Simulation summary

We ran ωB97X-D3(BJ) on gaseous P(CF3)2⁺ (singlet, rearranged, cation of: bis(trifluoromethyl)phosphorus) and found that its shortest d(P–C) is 1.868 Å.

When gaseous PMe2(NHtBu) is calculated with PBE0-D3(BJ), the closest P-C separation between the central atom and its ligands is 1.833 Å, the r_max(P–C), central atom to ligand is 1.843 Å, the P-N internuclear separation (center-ligand) is 1.703 Å, the IAO atomic charge at the P centre is 0.71 e and the net atomic charge of the central phosphorus atom by Bader partitioning is 1.78 e.